Within DFT (r2SCAN), Ti$_3$TaOs$_5$Ge in P2$_1$/m, monoclinic is found to have a density ρ of 15.24 g/cm^3, a decomposition energy ΔE$_d$ (compound minus competing phases) of 13 meV/atom, a cohesion energy of 7.22 eV per atom and an electronic DOS g(E$_F$) of 0.36 per eV per atom.
BeSi$_3$O$_7$ in Aem2, orthorhombic was studied in hybrid DFT (HSE06), where its calculated band gap equals 7.54 eV.
The (10-1) surface of Li3B13N14 in Pm was studied in r2SCAN+rVV10, where its specific surface energy equals 0.38 J/m^2.
LaLu$_3$Cr$_6$O$_{24}$ in C2, monoclinic was studied in DFT (r2SCAN), where its E$_f$ equals -2.45 eV per atom.
GaAlP$_2$ in Pna2$_1$, orthorhombic (carriers: holes) was studied in HSE06 with spin-orbit coupling where it matters, averaged at 300 K, over all directions, where its HSE06 mean hole effective mass m$_h$* equals 0.79 m0.
Within DFT (r2SCAN), TaPt in Pmma, orthorhombic is found to have a shear elastic modulus of 113 GPa and a modulus of elasticity of 297 GPa.
NaW$_3$Se$_3$ in P6$_3$/m, hexagonal was studied in r2SCAN+rVV10, where its shear elastic modulus equals 25 GPa and its modulus of elasticity equals 64 GPa.
MnNb3O6 in P6322 was studied in DFT (r2SCAN), where its E$_f$ equals -2.49 eV per atom.
Ho2(SeO3)3 in P63/m was studied in hybrid DFT (HSE06) (remark: 4f levels left out), where its calculated smallest direct band-gap energy E$_g$,dir equals 6.33 eV.
Within DD-RSH-CAM with spin-orbit coupling, SrCa$_2$Sn$_3$Te$_6$ in P$\bar{3}$m1, trigonal is found to have a calculated excess of the smallest direct bandgap over the fundamental bandgap at the DD-RSH-CAM level of 0.00 eV.
Within r2SCAN, against HSE06's band edges, a H interstitial defect in CdBe$_4$Te$_5$ in I$\bar{4}$m2, tetragonal is found to have a donor CTL below the CB minimum of 1.82 eV, an acceptor level position above E$_v$ of 0.68 eV, a distance of the deepest charge transition level from the closer band edge of 0.68 eV and a formation energy of H_i⁺ at the VBM relative to H$_2$ gas of 1.43 eV.
Li$_4$CaGd$_4$Mg$_3$Si$_4$O$_{16}$F$_8$ in P1, triclinic was studied in r2SCAN+U ΔSCF, scaled to measurement, where its estimated lowest 4f→5d absorption energy of Ce³⁺ equals 2.69 eV.
Within r2SCAN+U, GaMoO$_3$ in R$\bar{3}$, rhombohedral is found to have an E$_f$ of -2.03 eV per atom.
Within RPBE, the (110) surface of FeCoSi$_2$ in Fm$\bar{3}$m, cubic is found to have an energy of hydrogen adsorption with the revised Perdew–Burke–Ernzerhof (RPBE) functional of 0.04 eV.
The (011) surface of LuSc$_{22}$MoSe$_{24}$S$_{24}$ in P1, triclinic was studied in DFT (r2SCAN), where its specific surface energy equals 0.33 J/m^2.
A neutral N vacancy in Li$_{17}$Zn$_{15}$N$_{16}$ in I$\bar{4}$3m, cubic (N-rich regime) was studied in DFT (r2SCAN), where its formation enthalpy equals 1.00 eV.
Within DFT (PBEsol), Li3Ir8Ge5 in Pm-3m is found to have an E$_f$ of -0.33 eV per atom.
MgNi$_2$Ga in Fm$\bar{3}$m, cubic was studied in DFT (r2SCAN), where its E$_f$ equals -0.31 eV per atom.
Cu$_6$Sn$_5$ in C2/m, monoclinic (slab: large) was studied in DFT (r2SCAN), where its E$_{ad}$ of H using r²SCAN equals -0.26 eV, its ΔE$_{ads}$(CO) at the r²SCAN level equals -0.89 eV and its ΔE(H*) − ΔE(CO*) computed with r2SCAN equals 0.63 eV.
L12 FePd$_3$ was studied in DFT (r2SCAN), where its cell volume per atom equals 14.5 Å³/atom.
Within DFT (r2SCAN), PbLa$_2$O$_4$ in Fd$\bar{3}$m, cubic is found to have a net magnetization of 0.00 μ_B/atom.
The (001) surface of Rb$_3$Sc$_8$S$_{12}$ in C2/m, monoclinic was studied in DFT (r2SCAN), where its WF equals 2.19 eV.
Within DFT (r2SCAN), the (021) surface of Pd$_4$Si in Cmmm, orthorhombic is found to have a specific surface energy of 1.54 J/m^2.
Within DFT (r2SCAN), a He interstitial defect in Ni$_2$GaSi$_3$ in C222$_1$, orthorhombic (remark: in a cell of 24 atoms) is found to have an E$_b$ of one added He atom of -2.70 eV and a volume occupied by a single inserted He atom of 5.8 Å^3.
V4C3S2 in P-3m1 (compare: mixture) was studied in RPBE against the same mixture relaxed again, where its E$_{RPBE}$(compound) − E$_{RPBE}$(competing-phase mixture) equals 45 meV/atom.
RuAsP$_3$ in P1, triclinic was studied in r2SCAN+rVV10, where its E$_f$ equals -0.44 eV per atom.
Within hybrid DFT (HSE06), GaAlO$_3$ in R$\bar{3}$, rhombohedral is found to have a net magnetization of 0.00 μ_B/atom.
KSr16Bi7Sc7IO48 in P-1 was studied in hybrid DFT (HSE06), where its density ρ equals 6.15 g/cm^3 and its decomposition energy ΔE$_d$ (compound minus competing phases) equals 30 meV/atom.
The (010) surface of TiS$_5$ in Cmcm, orthorhombic was studied in r2SCAN+rVV10, where its valence band maximum below the vacuum level equals 5.45 eV.
Within r2SCAN+rVV10, Cu4Sn3Sb in P3m1 is found to have a cell volume per atom of 18.8 Å³/atom.
The (11$\bar{2}$2) surface of KAu$_2$ in P6/mmm, hexagonal was studied in r2SCAN+rVV10 (remark: perhaps lowered by a distortion), where its specific surface energy equals 0.47 J/m^2.
Within DFT (r2SCAN), MgSnF$_4$ in Pnna, orthorhombic is found to have a cell volume per atom of 13.4 Å³/atom.